Q: What does r2SCAN+rVV10 give for C30H37NO6 in P1?
A: The volume per atom is 8 Å³ per atom.